Simulation summary

Compound & Space group & System & Functional & Remark & Result \\
\hline
Ta$_{3}$Sn & Pm$\bar{3}$n, #223 & - & vdW-DF-cx & doubtful: the average over energy may be far from the value at the Fermi level itself, and can even change the other way & density of states within about 0.4 eV of the Fermi energy 1.022 states/eV per atom \\
BaHfAs$_{2}$O$_{8}$ & C2/m, #12 & - & DFT-PBEsol & - & calculated maximum gap around the Fermi energy 3.912 eV; calculated energy gap between occupied and unoccupied states 3.912 eV \\
Nb$_{2}$MoVS$_{8}$ & Imm2, #44 & - & HSE06+D3(BJ) & - & density of states within about 0.4 eV of the Fermi energy 0.435 states/eV per atom \\
Fe11Si & Cmmm & - & DFT-HSE06 & - & density of states within about 0.4 eV of the Fermi energy 0.351 states/eV per atom; degree of spin polarisation around E$_{F}$ -34.85 %; largest local magnetic moment (spin contribution) 2.944 μB \\
V$_{4}$Mo$_{3}$ & R$\bar{3}$m, #166 & point defect Ti$_\text{V}$ (site 1 of 2), 1 of 16 replaced & DFT-PBEsol & - & ΔE$_{sub}$ 0.2 eV \\
Ca3Mg2In3 & Immm & - & PET-OMAD-S (machine-learned potential) & - & volume 26 Å³ per atom \\
HfTiC$_{2}$ (100) surface & Pmmn, #59 & 9.5 Å thick film & HISS+SOC & - & density of states within about 0.2 eV of the Fermi energy 0.158 states/eV per atom \\
Li$_{4}$Ba$_{4}$BiSb$_{3}$ & I4mm, #107 & - & SevenNet-0 (machine-learned potential) & - & compression modulus 33 GPa \\
CdAlSbSe & R3m, #160 & - & r2SCAN+D4 & - & volume 29 Å³ per atom \\
TaRu$_{2}$ (001) surface & I4$_{1}$/amd, #141 & 18.0 Å thick film & WC & - & density of states within about 0.2 eV of the Fermi energy 0.948 states/eV per atom \\
ZnSiO$_{3}$ (010) surface & Pnc2, #30 & 3.6 Å thick film & DFT-r2SCAN & - & conduction band minimum below the vacuum level 3.5 eV \\
Mn$_{2}$PAs (010) surface & Pmn2$_{1}$, #31 & 10.6 Å thick film & DFT-PBEsol & - & net magnetic moment μ 1.0 μB/atom \\
ZrRhCuSi2 & I-4m2 & - & DFT-PBEsol & - & density of states within about 0.2 eV of the Fermi energy 0.486 states/eV per atom; G$_{H}$ 76.24 GPa; aggregate Young's modulus Y (VRH) 200.7 GPa; C11 234.5 GPa; C12 142.5 GPa; C13 148.1 GPa \\
CdHg$_{2}$Zn$_{2}$S$_{5}$ & R3m, #160 & - & PET-OMat-S (machine-learned potential) & - & C44 19.19 GPa; Hill-averaged Poisson ratio 0.334; longitudinal sound velocity v$_{l}$ (polycrystalline) 3.878 km/s; aggregate shear-wave velocity V$_{S}$ 1.934 km/s; Debye temperature from elastic wave velocities 224.0 K \\
ScSeS (110) surface & P$\bar{1}$, #2 & 11.5 Å thick film & DFT-HSE06 & - & average nearest-neighbor distance ⟨d$_{NN}$⟩ 2.450 Å; slab thickness between the outermost nuclei 11.49 Å; minimum nearest-neighbour distance 2.370 Å \\
PbSnSSe & Cm, #8 & - & DFT-HSE06 & - & calculated smallest valence-to-conduction band gap at the same k-point 1.334 eV \\